Computed values

Calculations on HgInPTe in R3m (+3% equibiaxial strain in (10-10)) with r2SCAN yield an energy relative to the unstrained cell of 15.15 meV/atom and a mean in-plane stress, positive in tension of 2.630 GPa.
Calculations on LiCdPTe4 in I-4 (-0.8% uniaxial deformation along [110]) with r2SCAN yield an energy relative to the unstrained cell of 0.109 meV/atom and a uniaxial stress, positive in tension of -0.121 GPa.
With rSCAN, we obtain for 3R-silver indium oxide (-3% strain along [11-20], no Poisson relaxation) an energy relative to the unstrained cell of 8.518 meV/atom and a uniaxial stress, positive in tension of -5.937 GPa.
With r2SCAN, we obtain for NbSbP2O10 in P4mm (-0.8% equibiaxial strain in (001)) an energy relative to the unstrained cell of 1.905 meV/atom and a mean in-plane stress, positive in tension of -3.295 GPa.
With PBEsol, we obtain for zinc aluminate spinel in Fd-3m (-0.75% uniaxial deformation along [110]) an energy relative to the unstrained cell of 0.467 meV/atom and a uniaxial stress, positive in tension of -2.115 GPa.
Calculations on magnesium zinc telluride (MgZnTe2) in P-4m2 (+2.4% uniaxial deformation along [001]) with PET-MAD-S 1.6 (machine-learned potential) yield an energy relative to the unstrained cell of 2.034 meV/atom and a uniaxial stress, positive in tension of 0.891 GPa.
Calculations on η-AuSn4 in Ccce (-1.6% equibiaxial strain in (010)) with HSE06 (remark: doubtful) yield an energy relative to the unstrained cell of 2.572 meV/atom.
Calculations on Be2SnSiAs4 in I-4 (-1.6% equibiaxial strain in (110)) with r2SCAN+rVV10 yield an energy relative to the unstrained cell of 5.863 meV/atom and a mean in-plane stress, positive in tension of -2.934 GPa.